First-principles data

amorphous InGaZnO$_4$ quenched at 3 K/ps, In atom (bonded to 6 O; 3.63 Å from the defect) at an O vacancy holding two H (charge +2; as one H on metal and a hydroxyl; the missing O was bonded to 2 In and 1 Ga; nearest metals Ga at 1.9 Å, In at 2.0 Å, In at 2.3 Å, Ga at 3.3 Å and Zn at 3.6 Å) / HSE06 on r²SCAN geometries (remark: such values missed their lab check, which had only other elements; a learned potential made the glass) / quadrupole coupling C_Q of ¹¹⁵In: 209 MHz